Calculated properties

In₂AuAgZr₈ (C2/m) (+3% (001) biaxial strain, out-of-plane dimension fixed) was studied in optB86b-vdW, where its density of states within about 0.4 eV of the Fermi level equals 1.037 states/eV per atom.

Within DFT-LDA, Ta2W2Ru (Fmmm) is found to have a density of states within about 0.4 eV of the Fermi level of 0.729 states/eV per atom.

ordered MnAlSi₀.₅Ge₀.₅ (Imma) was studied in GGA-PBEsol, where its density of states within about 0.4 eV of the Fermi level equals 0.535 states/eV per atom, its spin polarisation near the Fermi level equals -43.29 %, its shear modulus (Hill average) equals 69.93 GPa, its Young's modulus (Hill average) equals 180.7 GPa, its highest zone-centre vibration of the computed cell equals 391.3 cm⁻¹ and its largest spin moment on one atom equals 1.607 μB.

Pt₂Rh₂VTi₃ (Fmmm) was studied in r²SCAN (remark: not the ground state; doubtful), where its density of states within about 0.4 eV of the Fermi level equals 1.050 states/eV per atom, its highest zone-centre vibration of the computed cell equals 307.9 cm⁻¹ and its energy of mixing from V2RhPt and Ti2RhPt in the P4/mmm structure equals 20.08 meV/atom.